First-principles data

- Ge3Sn3N8 (C2): DFT-PBEsol electron effective mass 0.12 mₑ
- BiSbSe2Te (C2/m): PBE+D3(BJ) (remark: doubtful: the gap is so narrow that the bands may be inverted) electron effective mass 0.11 mₑ
- Ga2TeSSe (Cc): DFT-PBE electron effective mass 0.15 mₑ
- BiSbS₃ (No. 8): DFT-r2SCAN electron effective mass 0.29 mₑ
- ordered Sr₀.₅Ca₀.₅ZrNb₂O₈ (No. 5): DFT-PBE electron effective mass 1.22 mₑ
- Cu₄SO (No. 215): PBE+U electron effective mass 0.48 mₑ
- Cd2AlGa3Se8 (C2): DFT-r2SCAN electron effective mass 0.18 mₑ
- MgZnCdO₃ (No. 8): DFT (LDA) electron effective mass 0.13 mₑ